Computed values

## Hf2SiGeTe8 (Cm)
PBE+D3(BJ) results
excess enthalpy over a mechanical mixture of Cmc21 HfGeTe4 and Cmc21 HfSiTe4: 0.791 meV/atom